{"formula": "gas-phase NH3 activation by Co(CH2CHCH2)(CO)2 through oxidative addition to yield CoH(CH2CHCH2)(NH2)(CO)2", "xc": "CCSD(T)//ωB97X-D3(BJ)", "remark": "the same calculation in ωB97M-V missed its lab check on transition metals' reaction enthalpies; a large T1 diagnostic; a species has a lower, rearranged form", "ΔH_rxn at 298 K [kJ/mol]": 103.0}
{"formula": "pristine NiSi(010) in the Pnma setting with b as the smallest lattice parameter", "case": "C atom (in C4H10Al; bonded to 2 H, C and Al, and to Ni of the surface) of reacted AlEt3 (split into C4H10Al (on Ni) and C2H5 (on Si)), areal coverage of 0.89 per square nanometer", "xc": "PBEsol ΔSCF on r2SCAN+rVV10 geometries", "remark": "not checked against measurements; the thin slab distorts; the surface is metastable, as it has a lower form; other products may be lower", "core-level C 1s binding-energy shift (relative to C bonded to 2 H, C and Al in gaseous AlEt3, after adding the adsorbate-free surface's work function) [eV]": -0.93}
{"formula": "HfO2/SiO2 bilayer on (001) silicon", "case": "Si dangling bond (backed by two Si and one O) with added Cl (charge 0; 0.2 Å into the Si from the Si/SiO2 interface at the channel's upper face; nearest its centre are Cl at 1.0 Å, Si at 1.0 Å and O at 2.3 Å) in a stack", "xc": "PBEsol on HSE06 geometries", "remark": "atoms' shifts narrowly missed their lab check; one small model of the interface", "defect-induced initial-state Si 2p core-level shift for one atom 1.0 Å from the defect center [eV]": 0.73, "defect-induced initial-state O 1s core-level shift for one atom 2.3 Å from the defect center [eV]": 0.20, "defect-induced initial-state Si 2p core-level shift for one atom 2.6 Å from the defect center [eV]": 0.01, "defect-induced initial-state Si 2p core-level shift for one atom 2.8 Å from the defect center [eV]": 0.02, "defect-induced initial-state O 1s core-level shift for one atom 3.0 Å from the defect center [eV]": -0.06, "defect-induced initial-state O 1s core-level shift for one atom 3.1 Å from the defect center [eV]": -0.08}
{"formula": "InGaZnO4 quenched into the amorphous state at 3 K ps⁻¹", "case": "In atom (bonded to 6 O; 3.51 Å from the defect) at an O vacancy holding two H (charge 0; as two H on metals; the missing O was bonded to 2 In and 1 Ga; nearest metals Ga at 1.9 Å, In at 2.0 Å, In at 2.5 Å, Zn at 3.1 Å and Ga at 3.4 Å)", "xc": "LAK on r2SCAN geometries", "remark": "such values missed their lab check, which had only other elements; a learned potential made the glass", "¹¹⁵In quadrupolar coupling constant C_Q [MHz]": 195}
{"formula": "beta-Si3N4", "case": "N monovacancy complexed with Si on the N site, first N site 3-coordinate by Si, mean 1.74 Å, second N site 3-coordinate by Si, mean 1.74 Å, spin-only moments 1 μB (charge -1) and 0 μB (charge -2)", "xc": "r2SCAN meta-GGA", "remark": "one charge is never the lowest (negative U); such barriers missed their lab check, and real ones can be far lower", "electron capture barrier Eb (classical, CCD, initial charge state q = -1) [eV]": 0.72, "electron capture barrier from Marcus theory (initial charge state -1) [eV]": 0.49, "Marcus barrier for hole capture in charge state -2 [eV]": 1.83}
{"formula": "AlNi", "sg": "Pm-3m, No. 221", "case": "[001]-oriented step edge on the (110) face, unreconstructed monolayer-high step on vicinal (430) with 14.2 Å wide terraces, second most favorable edge termination in PBEsol at the midpoint of the chemical potential range, 8-fold Ni as its least coordinated atom, Al-deficient by 0.5 atoms per step repeat compared with bulk plus terraces", "xc": "RPBE on rescaled PBEsol geometries", "remark": "the same calculation in r2SCAN+rVV10 missed its lab check", "step-edge formation energy per repeat (Δμ at the centre of the window between the elemental limits) [meV]": 730, "step energy per unit length at chemical potentials midway between the pure-element limits [meV/Å]": 250.4, "step energy per repeat unit under Ni-rich conditions (Δμ_Ni = 0 relative to elemental Ni) [meV]": 408, "step energy per repeat unit under Al-rich conditions (Δμ_Al = 0 relative to elemental Al) [meV]": 1052}
{"formula": "interstitial H near the interface of nitrided SiO2 on 4H-SiC(11-20)", "case": "3.8 Å into the amorphous SiO2 from interface 2, bonded to 1 N at charge +1, bonded to 1 Si at charge -1", "xc": "TASK", "remark": "one site in one model; its depth differs with its charge; the same calculation in HSE06 missed its lab check", "spacing of the (q/q−1) and (q+1/q) charge transition levels, U_eff = ε(q/q−1) − ε(q+1/q), at q = 0 [eV]": -2.68}
{"formula": "CH3Cl adsorbed on Al-terminated RuAl(100)", "xc": "optB88-vdW//rev-vdW-DF2", "remark": "the same calculation in rev-vdW-DF2 missed its lab check on binding energies", "harmonic Gibbs free energy of adsorption at 10 Pa and 200 °C [eV]": 0.63, "harmonic Gibbs free energy of adsorption at 10 Pa and 300 °C [eV]": 0.83, "harmonic Gibbs free energy of adsorption at 10 Pa and 400 °C [eV]": 1.03}
{"formula": "non-crystalline In–Ga–Zn oxide with [In]:[Ga]:[Zn] = 4:2:3", "case": "Zn atom (bonded to 5 O; to 4 O without the defect; 2.40 Å from the defect) at interstitial H (charge -1; as a hydroxyl; nearest metals Zn at 2.4 Å, Zn at 2.4 Å, Ga at 2.5 Å, Zn at 2.6 Å and Ga at 2.8 Å)", "xc": "HSE06 on r2SCAN geometries", "remark": "such values missed their lab check; a learned potential made the glass; it may ionize in a larger cell; metals trap two of the electrons, and in HSE06 such forms are almost never as stable as charge +1", "nuclear quadrupole coupling constant C_Q of ⁶⁷Zn [MHz]": 20.5}
{"formula": "gas-phase reaction Zn(nPr)Cl → ZnCl + nPr", "xc": "PBE0-D3(BJ)", "remark": "the same calculation in ωB97M-V missed its lab check", "enthalpy of bond dissociation at 298 K [kJ/mol]": 280.5, "ΔS of reaction at T = 298 K and p = 1 bar [J/(mol K)]": 167}
{"formula": "fluorinated α-Al2O3(0001), with 10.2 F per nm²", "case": "reaction Al(C2H5)2* + F* → Al vacancy + AlF(C2H5)2(g) at a top Al atom (originally bonded to 3 F and 3 O), in a rebuilt form of the surface, 1.37 nm² cell", "xc": "RPBE//r2SCAN+rVV10", "remark": "not checked against measurements; a state may be metastable; the starting site has a lower form; the surface has many rebuilt forms, and lower ones may exist", "desorption energy (E_des) of the etch product [eV]": 1.57}
{"formula": "vapor-phase ligand metathesis of SiCl4 with Al(CH3)3 giving SiCl3CH3 and Al(CH3)2Cl", "xc": "PW6B95-D3(BJ)//ωB97X-D3(BJ)", "remark": "not checked against measurements", "activation enthalpy at 298 K relative to the separated reactants on the singlet surface [kJ/mol]": 63.9}